DFT results

formula	symmetry	theory	result
B4 Ca1 Fe4	P4$_2$/n	r2SCAN	d$_{NN}$(B–B) 1.73 Å; Fe–B nearest-neighbor distance 2.00 Å; Ca–B nearest-neighbor distance 2.71 Å
At1 Cl4 K5	R-3m	r2SCAN + SOC	spin splitting of the valence band 0.00 meV; valence-band linear Rashba/Dresselhaus spin-splitting coefficient 0.00 eV Å; CB spin splitting 0.00 meV; conduction-band spin-splitting coefficient α 0.00 eV Å